DFT results

Q: What does rev-vdW-DF2 give for HF/Rh(100)?
A: The d(F–H) in the adsorbate is 0.95 angstrom.